First-principles data

According to r2SCAN+rVV10, the band of the symmetric C-H stretch of CH2 bonded to C and Si (mixed with the C-H stretch of CH2 bonded to two C; one mode per cell) at the reacting site after the step Si-H* + Si(nPr)(OMe)3 → Si-Si(nPr)(OMe)2* + MeOH on Si(100)-(2×1)-H phase with all dimers doubly occupied as H–Si–Si–H (1.2 nm² cell) (remark: not checked against measurements; this method's intensities are noisy on Si and Ge, and weak ones by twofold or more; the product may have lower forms) has an infrared intensity (per cell, field normal to the surface) of 18 km/mol.

At the r2SCAN meta-GGA level, Si substituting for Mo at the coincidence interface of tetragonal MoSi2(110) with β-Si3N4(0001) (substituting for Mo 2.3 Å from the interface plane, one antisite atom per 0.53 nm², matched at 3:1 surface cells, rotated by 29.9°, Si3N4 strained by 3.1% and 2.8%) (remark: not checked against measurements; an idealized interface, with no sites tried inside the Si3N4; the two sides sheared, so it depends on the coverage; the antisite atom relaxes over 1 Å off that site) shows a segregation energy from a substitutional site in bulk MoSi2 (negative if bound) of -2.85 eV.

According to PBEsol on HSE06 geometries, a substitutional F impurity at the O site in theta-alumina (charge 0, spin 1/2, on the O site with 3 Al at a mean 1.79 Å, about Cs symmetry, nucleus: Al with 3 O at 1.75 to 1.81 Å and 1 F at 1.97 Å, with the most spin, mean of 2 alike) (remark: this charge is never the stable one; the isotropic part lacks core polarization) has an isotropic ²⁷Al hyperfine coupling a of 518 MHz and an axial ²⁷Al hyperfine coupling b (A∥ = a + 2b) of 23.9 MHz.

According to r2SCAN ΔSCF on r2SCAN+rVV10 geometries, an F atom (bonded to 3 Ru of the surface) of reacted SF4 (split into F3S (on Ru) and F (on Ru)) on Ru(0001), with a quarter layer of O in hcp hollows (2×2) (coverage 0.99 per nm²) (remark: its lab check passed, but had no case like this; other products may be lower) has a core-level F 1s binding energy (from the Fermi level, calibrated to one measured line) of 683.02 eV.

According to DFT (PBEsol), the band of the symmetric N-H stretch of weakly hydrogen-bonded NH2 bonded to Ga (6 modes per cell) on GaN(0001) surface with 75% of the surface Ga sites terminated by NH2 and 25% by NH3 (1.0 nm² cell) (remark: the slab has an unscreened polarization field) has a harmonic wavenumber (intensity-weighted mean) of 3326 cm-1.

At the PBE0-D3(BJ)//ωB97X-D3(BJ) level, the gas-phase ion-pair formation e⁻ + Mg(NHMe)2 → Mg(NHMe)⁻ + NHMe⁺ (rearranged) + e⁻ (remark: not checked against measurements) shows a thermochemical threshold energy at 0 K of 8.00 eV.

According to rev-vdW-DF2, the dissociation step *SiClCH3 → *CH3 + *SiCl on the (110) facet of Mo (remark: not checked against measurements) has a reaction energy (each species adsorbed separately) of -0.83 eV.

At the r2SCAN+rVV10 level, ZrCp(NMe2)3 adsorbed on bare Pt(111) (coverage 0.94 per nm², intact) shows a shortest bond from adsorbate N to surface Pt of 2.13 Å, a largest change in Zr-N bond length on adsorption of 0.150 Å, a largest change in Zr-C bond length on adsorption of 0.103 Å and a largest change in C-N bond length on adsorption of 0.026 Å.